Within LDA, Pd5Au2Cu (No. 139) is found to have a density of states within about 0.4 eV of the Fermi level of 1.124 states/eV per atom.
BiSbSSeTe (No. 12) was studied in PBE0, where its calculated band gap equals 0.6 eV.
Within TPSS, a Bi-on-Nb substitution in NbSe4 (No. 15) (substituted fraction x = 1/6) is found to have a density of states within about 0.4 eV of the Fermi level of 0.260 states/eV per atom.
A neutral missing B atom in ordered In0.5Al0.5BN2 (No. 25) (32 atoms/cell) was studied in HSE06, where its calculated widest gap near the Fermi level equals 1.939 eV, its net spin moment of the cell equals 3 μB and its largest spin moment on one atom equals 0.529 μB.
Within LDA, a sheet of NiTeS (P3m1) (2 layers) is found to have a cleavage energy of 0.8 J/m².
A F-on-O substitution (site 2 of 3) in Ta2O5 (No. 65) (doped with 5% fluorine) was studied in LDA (remark: doubtful), where its net spin moment of the cell equals 0.135 μB and its largest spin moment on one atom equals 0.048 μB.
Within PBEsol+SOC, GdVO4 (No. 141) is found to have a largest spin moment on one atom of 6.742 μB and a largest orbital moment on one atom, in size of 0.013 μB.
Within PBEsol, Sc4RhAu2Ag (R-3m) is found to have an elastic constant C33 of 183.8 GPa, an elastic constant C44 of 22.70 GPa, a Poisson's ratio (Hill average) of 0.377, a longitudinal speed of sound in a polycrystal of 4.232 km/s, a transverse speed of sound in a polycrystal of 1.884 km/s and an elastic Debye temperature of 240.1 K.
The (11-20) surface plane of ZrHgS2 (No. 166) (film thickness 3.6 Å) was studied in PBEsol (remark: doubtful: the gap is so narrow that the bands may be crossed or inverted), where its calculated band gap equals 0.0 eV.
Within BEEF-vdW, a neutral S vacancy in V4AuC2S (P-6m2) (32-atom cell) is found to have a density of states within about 0.4 eV of the Fermi level of 0.722 states/eV per atom.
BaTaRhO6 (No. 149) was studied in SevenNet-0+D3(BJ) (machine-learned potential), where its energy of formation equals -2.1 eV per atom.
Within r2SCAN+rVV10, a free-standing 2D crystal of PbFCl-type PbFI (1-layer) is found to have an electron affinity of 4.1 eV.